First-principles data

DD-RSH-CAM run on Si2CN4 (Aea2, No. 41), chromium-on-silicon substitution (Cr_Si) (remark: this method missed its lab check on levels) finished: emission width at 300 K (electron capture at charge 0) = 0.91 eV
LC-ωPBE-D3(BJ)/SMD//B3LYP-D4 run on cleavage of the Si–Br bond in Si(SiH3)3–Br (a cluster model of halogen-etched silicon) by HF in aqueous solution, 4 additional explicit water molecules, 1 M etchant, associative mechanism (remark: this method missed its lab check; no saddle was found, so a constrained structure stands in for it) finished: Gibbs energy of the second transition state relative to the separated reactants (Si-Br breaks, 25 °C) = 3.4 kJ/mol
PBEsol run on (Al, Ta) co-doped SrZrO3 perovskite (1 Al and 1 Ta on Zr sites per 8 f.u.), lowest-energy configuration found, zero stress, SG P-1, pseudocubic a ≤ b ≤ c, single-domain, 0 K, strain held fixed (remark: the same calculation in r2SCAN+rVV10 missed its lab check) finished: mean static permittivity = 50.1, static permittivity along a = 45.7, static permittivity along b = 51.1, static permittivity along c = 53.6
r2SCAN run on a-In–Ga–Zn–O with cation ratio In:Ga:Zn = 2:3:1, O atom (bonded to 1 In and 2 Ga; 3.19 Å from the defect) at interstitial H (charge +1; as a hydroxyl; nearest metals Ga at 2.5 Å, In at 2.6 Å, In at 2.8 Å, In at 2.8 Å and In at 3.1 Å) (remark: such values missed their lab check; a learned potential made the glass) finished: quadrupole coupling C_Q of ¹⁷O = 4.95 MHz, field-gradient asymmetry η = 0.54
r2SCAN run on CdTe (F-43m) with Li on 6.25% of the Cd sites (9.0×10²⁰ cm⁻³), periodic array of neutral dopants, at the undoped r2SCAN+rVV10 lattice, no spin-orbit coupling (remark: not checked against measurements) finished: shift of the valence band edge on doping (aligned at the host's cores) = 0.039 eV, spectral weight kept by the valence band edge = 98 %, share of the valence band edge on Li = 0.4 %, shift of the conduction band edge on doping (aligned at the host's cores) = 0.181 eV, spectral weight kept by the conduction band edge = 96 %, share of the conduction band edge on Li = 0.7 %
HSE06 run on trigonal LiNbO3, palladium at an interstitial site (Pd_i) (remark: this charge state isn't settled) finished: distance from the Pd atom to its nearest neighbour, O (charge +5) = 1.95 Å
r²SCAN on HSE06 geometries run on hexagonal La2O3 (P-3m1), F on O's site next to Sr on La's site, charge +1, spin 1/2, on the O site with 6 La at a mean 2.73 Å, about C1 symmetry, nucleus: La with 7 O at 2.29 to 2.82 Å, 2.82 Å from the atom with the most spin (remark: a lower, rearranged state exists; the isotropic part lacks core polarization) finished: isotropic ¹³⁹La hyperfine coupling a = -20.9 MHz, axial ¹³⁹La hyperfine coupling b (A∥ = a + 2b) = 6.95 MHz
r²SCAN+rVV10//rev-vdW-DF2 run on MoO(PhEt) adsorbed on Mo(321) precovered with 13.2 O per nm², 1.67 nm² cell, PhEt: ethylbenzene (remark: the same calculation in rev-vdW-DF2 missed its lab check on clean surfaces; the layer has a lower arrangement that the search missed) finished: formation energy (against Mo(s), CH4(g), H2O(g) and H2(g)) = 5.09 eV
r2SCAN run on W diffusion in bulk fcc Ir (remark: this method missed its lab check) finished: activation energy including any defect formation = 4.87 eV
ωB97M-V/SMD//B3LYP-D4 run on the aqueous reaction HOOCCOOH + W(O)2(OH)(OW(O)2(OH)) → W(O)2(OH)(OC(O)(C(O)(OH))) + W(O)2(OH)2, undissociated molecules at 1 mol/L in pure water, no explicit solvent (remark: checked against only a few measurements) finished: Gibbs energy of reaction at 25 °C = 33.6 kJ/mol, electronic energy of reaction = 37.4 kJ/mol
HSE06 run on B4 ZnO, silver–sodium complex (Ag_Zn–Na_Zn), charge 0, spin 1, about Cs symmetry, nucleus: Zn with 4 O at 1.95 to 2.02 Å, 3.25 Å from the atom with the most spin, mean of 2 alike (remark: the isotropic part lacks core polarization) finished: isotropic ⁶⁷Zn hyperfine coupling a = -4.60 MHz, axial ⁶⁷Zn hyperfine coupling b (A∥ = a + 2b) = 0.47 MHz
HSE06 run on alpha-Al2O3 (R-3c, No. 167), magnesium–nitrogen complex (Mg_Al–N_O), charge -1, spin 1/2, about C1 symmetry, nucleus: Mg with 5 O at 1.93 to 2.12 Å and 1 N at 2.18 Å, part of the defect, 2.18 Å from the atom with the most spin finished: quadrupole coupling eQVzz/h of ²⁵Mg = 4.48 MHz, field-gradient asymmetry η = 0.21, net spin on the atom (in its Voronoi cell) = 0.024 electrons, net s spin on the atom (in its PAW sphere) = 0.002 electrons, net p spin on the atom (in its PAW sphere) = 0.004 electrons, net d spin on the atom (in its PAW sphere) = 0.003 electrons